First-principles data

Sn-site Au in tetragonal rutile SnO2 (charge -1, spin 1, about D2h symmetry, nucleus: Sn with 6 O at 2.02 to 2.07 Å, 3.72 Å from the atom with the most spin, mean of 4 alike) was studied in HSE06 hybrid DFT (remark: the ground state is unsure), where its net spin within the atom's Voronoi cell equals 0.003 electrons, its l = 0 projected spin population in the atom's PAW sphere equals 0.001 electrons, its integrated p spin density inside the atomic PAW sphere equals 0.001 electrons, its d-orbital spin population in the atom's PAW sphere equals 0.002 electrons and its f-orbital spin population in the atom's PAW sphere equals 0.001 electrons.
Si-site Cd in beta-Si3N4 (P63/m, hexagonal) (charge 0, spin 1, about Cs symmetry, nucleus: Cd with 4 N at 2.03 to 2.13 Å, part of the defect, 2.1 Å from the atom with the most spin) was studied in HSE06 hybrid DFT, where its net spin within the atom's Voronoi cell equals 0.033 electrons, its l = 0 projected spin population in the atom's PAW sphere equals -0.010 electrons, its integrated p spin density inside the atomic PAW sphere equals -0.003 electrons, its d-orbital spin population in the atom's PAW sphere equals 0.045 electrons and its f-orbital spin population in the atom's PAW sphere equals 0.005 electrons.
A complex of a missing O atom and Hf-site Ga in HfZrO4 (Pc, monoclinic) (polar orthorhombic phase, Hf and Zr in alternate (001) planes, charge +2, spin 1/2, on the O site with 2 Hf and 1 Zr at a mean 2.11 Å, about C1 symmetry, nucleus: Hf with 7 O at 2.01 to 2.41 Å, 2.41 Å from the atom with the most spin) was studied in DD-PBE0 on HSE06 geometries, where its net spin within the atom's Voronoi cell equals -0.008 electrons.
Within r²SCAN on HSE06 geometries, a complex of a missing P atom and P-site N in zinc-blende InP (charge 0, spin 1/2, about C1 symmetry, nucleus: In with 1 N at 2.25 Å and 2 P at 2.64 Å, with the most spin) (remark: this charge is never the stable one) is found to have a net spin within the atom's Voronoi cell of 0.345 electrons.